r²SCAN+rVV10 gives C13H19N3S2 (#2) an electrons per atom (filled shells, S 3p) of 4.1 and a band centre from the valence band top (filled shells, S 3p) of -2.84 eV.
r²SCAN+U gives KGdCu2F8 (#97) an electrons per atom (filled shells, K 3p) of 6.0, a band centre from the valence band top (filled shells, K 3p) of -9.26 eV, an electrons per atom (filled shells, Gd 5d) of 0.9, a band centre from the valence band top (filled shells, Gd 5d) of -2.81 eV, an electrons per atom (filled shells, Gd 4f) of 7.0 and a band centre from the valence band top (filled shells, Gd 4f) of -1.19 eV.
r2SCAN meta-GGA predicts that KTh2V3O12 (#15) has an electrons per atom (filled shells, V 3d) of 2.9, a band centre from the valence band top (filled shells, V 3d) of -3.00 eV, an electrons per atom (filled shells, O 2p) of 4.7 and a band centre from the valence band top (filled shells, O 2p) of -1.97 eV.
r2SCAN meta-GGA gives La3Pt8Bi (#160) an electrons per atom (filled shells, La 5d) of 2.2, a band centre from the Fermi level (filled shells, La 5d) of -3.46 eV, an electrons per atom (filled shells, La 4f) of 0.2, a band centre from the Fermi level (filled shells, La 4f) of -2.47 eV, an electrons per atom (filled shells, Pt 5d) of 8.9 and a band centre from the Fermi level (filled shells, Pt 5d) of -3.45 eV.
r2SCAN meta-GGA gives Zr2PdPtSn2 (Pm) an electrons per atom (filled shells, Zr 4d) of 2.9, a band centre from the valence band top (filled shells, Zr 4d) of -2.11 eV, an electrons per atom (filled shells, Pd 4d) of 9.2, a band centre from the valence band top (filled shells, Pd 4d) of -3.81 eV, an electrons per atom (filled shells, Pt 5d) of 8.9 and a band centre from the valence band top (filled shells, Pt 5d) of -3.91 eV.
r2SCAN meta-GGA gives Bi4Cu3V2O14 (#2) an electrons per atom (filled shells, Bi 6s) of 1.8, a band centre from the valence band top (filled shells, Bi 6s) of -8.91 eV, an electrons per atom (filled shells, Bi 6p) of 1.3, a band centre from the valence band top (filled shells, Bi 6p) of -4.26 eV, an electrons per atom (filled shells, Cu 3d) of 9.2 and a band centre from the valence band top (filled shells, Cu 3d) of -2.36 eV.
r2SCAN meta-GGA gives K4Ge9O20 (#88) an electrons per atom (filled shells, O 2p) of 5.0 and a band centre from the valence band top (filled shells, O 2p) of -2.06 eV.
r2SCAN meta-GGA gives IrPdGe2 (Pmc21) an electrons per atom (filled shells, Ir 5d) of 8.1, a band centre from the Fermi level (filled shells, Ir 5d) of -3.30 eV, an electrons per atom (filled shells, Pd 4d) of 9.2, a band centre from the Fermi level (filled shells, Pd 4d) of -3.88 eV, an electrons per atom (filled shells, Ge 4s) of 1.4 and a band centre from the Fermi level (filled shells, Ge 4s) of -9.23 eV.